| formula | symmetry | system | functional | remark | result |
|---|---|---|---|---|---|
| MgZrSn | - | (001)-cut slab, approximately 8 Å thick, indexed in the ordered unit cell, with Pb on the outermost Sn sites | HSE06 | - | DOS near E_F (about ±0.2 eV) 0.472 states/eV per atom |
| Y5Ir4Ni | #123 | - | BEEF-vdW | - | DOS near E_F (about ±0.2 eV) 0.536 states/eV per atom |
| ScTi2N2 | Immm | (010) surface, 8.2 Å film | LDA | - | DOS near E_F (about ±0.2 eV) 0.732 states/eV per atom |
| Fe2PtPd | #123 | (110) facet, 9.5 Å thick layer | r2SCAN | - | DOS near E_F (about ±0.2 eV) 0.718 states/eV per atom; degree of spin polarisation around E_F -56.48 %; maximum site-projected spin moment 3.327 Bohr magnetons |
| HfAgGe2 | P4/nmm | (101) surface, 3.6 Å film | HSE06 | - | DOS near E_F (about ±0.2 eV) 0.477 states/eV per atom |
| MnGaGe | #139 | (001) facet, 23.0 Å thick layer | r2SCAN | - | DOS near E_F (about ±0.2 eV) 0.464 states/eV per atom; degree of spin polarisation around E_F -17.63 %; maximum site-projected spin moment 3.588 Bohr magnetons |
| Ba2As | #139 | (100) facet, 7.4 Å thick layer | r2SCAN | - | DOS near E_F (about ±0.2 eV) 0.628 states/eV per atom |
| ScPtGa | #62 | (010) facet, 4.3 Å thick layer | r2SCAN | - | DOS near E_F (about ±0.2 eV) 0.684 states/eV per atom |
| Mg2Ge | #189 | (10-10) facet, 18.5 Å thick layer | MS-B86bl | - | DOS near E_F (about ±0.2 eV) 0.205 states/eV per atom |
| CaMgYZn | #99 | (110) facet, 5.0 Å thick layer | PBEsol | - | DOS near E_F (about ±0.2 eV) 0.780 states/eV per atom |
| V4W3Cr | #123 | (110) facet, 10.7 Å thick layer | r2SCAN | - | DOS near E_F (about ±0.2 eV) 0.904 states/eV per atom |
| SrMg2InSn | #107 | (100) facet, 9.3 Å thick layer | HSE06 | doubtful | DOS near E_F (about ±0.2 eV) 0.295 states/eV per atom |
| AuSn2 | C2/c | - | r2SCAN | - | DOS near E_F (about ±0.2 eV) 0.397 states/eV per atom |
| MgPd2Ga | Fm-3m | (110) surface, 6.5 Å film | PBEsol | - | DOS near E_F (about ±0.2 eV) 0.407 states/eV per atom |
| Zr2CrZn | #123 | (110) facet, 11.5 Å thick layer | BEEF-vdW | - | DOS near E_F (about ±0.2 eV) 1.092 states/eV per atom; degree of spin polarisation around E_F -39.40 %; maximum site-projected spin moment 2.707 Bohr magnetons |
| VPd7 | #139 | - | PBEsol | - | DOS near E_F (about ±0.2 eV) 1.019 states/eV per atom; G_VRH 79.67 GPa; Young's modulus E in the Hill approximation 212.3 GPa; single-crystal elastic constant C11 274.4 GPa; single-crystal elastic constant C12 178.8 GPa; single-crystal elastic constant C13 178.8 GPa |
| CaCu2Al | #194 | (10-10) facet, 3.6 Å thick layer | HSE06 | - | DOS near E_F (about ±0.2 eV) 0.436 states/eV per atom |
| NbRhAu | #107 | - | HSE06 | - | DOS near E_F (about ±0.2 eV) 0.479 states/eV per atom; mean Fermi speed 4.402 10⁵ m/s |
| V3Al | #65 | (010) facet, 6.4 Å thick layer | r2SCAN | - | DOS near E_F (about ±0.2 eV) 0.940 states/eV per atom |
| USi2 | I41/amd | (100) surface, 7.7 Å film | HSE06 | - | DOS near E_F (about ±0.2 eV) 0.581 states/eV per atom |
| BaIn3Bi2 | #12 | (110) facet, 10.6 Å thick layer | HSE12s | - | DOS near E_F (about ±0.2 eV) 0.319 states/eV per atom |
| Mg7In2 | P-31m | (10-10) surface, 9.5 Å film | WC | - | DOS near E_F (about ±0.2 eV) 0.505 states/eV per atom |
| Ca4In3 | #148 | (10-10) facet, 8.3 Å thick layer | LDA | - | DOS near E_F (about ±0.2 eV) 0.705 states/eV per atom |
| Nb3Se2 | I4/mmm | sheet, 1 layer | LDA | - | DOS near E_F (about ±0.2 eV) 0.365 states/eV per atom |
| Fe5PtPdNi3 | #38 | (010) facet, 7.2 Å thick layer | r2SCAN | - | DOS near E_F (about ±0.2 eV) 0.786 states/eV per atom; degree of spin polarisation around E_F -67.19 %; maximum site-projected spin moment 3.218 Bohr magnetons |
| Zr2PtGe | - | (010)-cut slab, approximately 8 Å thick, indexed in the ordered unit cell, with Pd on the outermost Pt sites | r2SCAN | - | DOS near E_F (about ±0.2 eV) 0.720 states/eV per atom |
| Sc3TeSe | #11 | (010) facet, 3.9 Å thick layer | TASK | - | DOS near E_F (about ±0.2 eV) 0.678 states/eV per atom |
| Sc2PtPd | - | (110)-cut slab, thickness: approx. 9 Å | PBEsol | doubtful | DOS near E_F (about ±0.2 eV) 0.595 states/eV per atom |
| Hf2NiC | #63 | - | BLYP | - | DOS near E_F (about ±0.2 eV) 0.434 states/eV per atom |
| Y5HfN6 | #12 | (010) facet, 10.1 Å thick layer | HSE06 | - | DOS near E_F (about ±0.2 eV) 0.212 states/eV per atom |
| Y3Ge2 | #127 | (100) facet, 11.3 Å thick layer | GAM | - | DOS near E_F (about ±0.2 eV) 1.077 states/eV per atom |
| Ni4Cu3Al | #139 | - | HSE06 | - | DOS near E_F (about ±0.2 eV) 0.350 states/eV per atom |